BaPt₂SnBi (P2₁/m), (101) face by r2SCAN+rVV10 => work function 2.97 eV